{"compound": "H_ad on the Si-terminated TaSi2(10-12) slab already bearing 7.9 CH3 adsorbates per nm²", "system": "1.53 nm² cell", "method": "rev-vdW-DF2", "remark": "the surface itself rearranges; the layer has a lower arrangement that the search missed", "shortest bond from adsorbate H to surface Si [Å]": 1.69, "shortest bond from adsorbate H to surface Ta [Å]": 1.92}